Computed values

[DFT-r2SCAN] Ti2PSb (P6_3/mmc, hexagonal), [11-20] axis strained uniaxially by +1%: volume = 18 Å³/atom
[DFT-r2SCAN] TiTa2Ge2 (P4/mbm, tetragonal): lattice constant a = 6.749 Å, lattice constant c = 3.568 Å, density = 11.34 g/cm³, mean distance to the nearest neighbour = 2.586 Å, shortest distance from Ti to its first shell of neighbours = 2.632 Å, longest distance from Ti to its first shell of neighbours = 2.632 Å
[DFT-HSE06] Cd3NbAu4 (P4/mmm, tetragonal): density of states within about 0.2 eV of the Fermi level = 0.332 states/eV per atom, shear modulus (Hill average) = 37.56 GPa, Young's modulus (Hill average) = 101.9 GPa, elastic constant C11 = 164.0 GPa, elastic constant C12 = 81.77 GPa, elastic constant C13 = 105.9 GPa
[SevenNet-0 (machine-learned potential)] Hf3WO8 (P-4m2, tetragonal): shear modulus (Hill average) = 49.95 GPa, Young's modulus (Hill average) = 135.5 GPa, elastic constant C11 = 323.1 GPa, elastic constant C12 = 210.3 GPa, elastic constant C13 = 61.77 GPa, elastic constant C33 = 205.0 GPa
[PET-MAD-S 1.6 (machine-learned potential)] NaFeAlH6 (P312, trigonal), ε_biax = -0.75% in the (0001) plane: volume = 9 Å³/atom
[DFT-r2SCAN] Re2GaC (C2/m, monoclinic): density = 15.02 g/cm³, mean distance to the nearest neighbour = 2.221 Å, lattice constant a = 13.74 Å, lattice constant b = 2.891 Å, lattice constant c = 5.088 Å, β of the conventional cell = 96.32 °
[DFT (LDA)] Ir3Co4Pt (P4mm, tetragonal): formation energy = 0.1 eV/atom
[SOGGA11-X] Cd6S2SeTe3 (P3m1, trigonal), uniaxially strained by +2% along [0001], zero transverse strain: computed smallest direct gap = 2.407 eV